A surface O atom (bonded to H and Si, and to Si of the adsorbate; donating an H bond to O; 0.1 Å above the adsorbate-free surface's top heavy atom) beside intact adsorbed SiCl2 on α-SiO₂(0001) (quartz) with 9.7 geminal Si–OH groups per nm² (coverage 0.70 per nm²) was studied in PBEsol ΔSCF on r2SCAN+rVV10 geometries (remark: its lab check passed, but had no case like this), where its E_B(O 1s) (adsorbate-free surface E_vac = 0, calibrated to one experimental line) equals 539.07 eV and its O 1s binding energy shift relative to the substrate peak equals 1.09 eV.
Within HSE06 ΔSCF on r2SCAN+rVV10 geometries, an O atom (in a molecule with no bond to the surface; bonded to H and C; accepting an H bond from O, donating an H bond to O) of intact adsorbed 2,2,6,6-tetramethyl-3,5-heptanedione (enol) on hydroxylated α-Al₂O₃ (0001) facet with bridge-bonded OH at a surface concentration of 15.3/nm² (coverage 0.73 per nm²) (remark: its lab check passed, but had no case like this) is found to have an E_B(O 1s) (adsorbate-free surface E_vac = 0, calibrated to one experimental line) of 538.07 eV and an O 1s binding energy shift relative to the substrate peak of 3.91 eV.
An O atom (bonded to S, and to Hf of the surface; one of 2 alike) of intact adsorbed SO2 on hydroxylated monoclinic HfO2(-111), with 2.3 terminal OH and 2.3 bridging OH per nm² (coverage 0.76 per nm²) was studied in r2SCAN ΔSCF on r2SCAN+rVV10 geometries (remark: its lab check passed, but had no case like this), where its E_B(O 1s) (adsorbate-free surface E_vac = 0, calibrated to one experimental line) equals 536.77 eV, its O 1s binding energy shift relative to the substrate peak equals 1.56 eV, its initial-state contribution to the substrate-referenced oxygen 1s binding-energy shift equals 0.76 eV and its core-hole screening contribution to the O 1s BE shift relative to the substrate signal equals 0.80 eV.
A surface O atom (bonded to H and Zn, and to In of the adsorbate; 0.4 Å above the adsorbate-free surface's top heavy atom) beside the adsorbed product of the step O-H* + O-InMe2* → (O)2InMe* + CH4 (earlier: InMe3 binds at O-H and loses Me as CH4) on hydroxylated wurtzite ZnO(0001), with 5.6 bridging OH per nm² (coverage 0.92 per nm²) was studied in HSE06 ΔSCF on r2SCAN+rVV10 geometries (remark: its lab check passed, but had no case like this; the slab has an unscreened polarization field; the slab's own field lowers the top's lines by roughly 0.2 eV against the substrate's; the product may have lower forms), where its E_B(O 1s) (adsorbate-free surface E_vac = 0, calibrated to one experimental line) equals 534.53 eV and its O 1s binding energy shift relative to the substrate peak equals 1.42 eV.
Within r2SCAN ΔSCF on r2SCAN+rVV10 geometries, an O atom (bonded to C and Si) of intact adsorbed Si(OEt)4 on clean monoclinic ZrO₂(-111) surface (coverage 0.75 per nm²) (remark: its lab check passed, but had no case like this) is found to have an E_B(O 1s) (adsorbate-free surface E_vac = 0, calibrated to one experimental line) of 537.15 eV, an O 1s binding energy shift relative to the substrate peak of 2.00 eV, an initial-state contribution to the substrate-referenced oxygen 1s binding-energy shift of 0.38 eV and a core-hole screening contribution to the O 1s BE shift relative to the substrate signal of 1.62 eV.
An O atom (in ClMoO2; bonded to Mo) of reacted MoO2Cl2 (split into ClMoO2 (on O and Ti) and Cl (on Ti)) on bare (110) surface of rutile TiO₂ (coverage 0.87 per nm²) was studied in r2SCAN ΔSCF on r2SCAN+rVV10 geometries (remark: its lab check passed, but had no case like this; other products may be lower), where its E_B(O 1s) (adsorbate-free surface E_vac = 0, calibrated to one experimental line) equals 537.11 eV, its O 1s binding energy shift relative to the substrate peak equals 1.05 eV, its initial-state contribution to the substrate-referenced oxygen 1s binding-energy shift equals 0.74 eV and its core-hole screening contribution to the O 1s BE shift relative to the substrate signal equals 0.31 eV.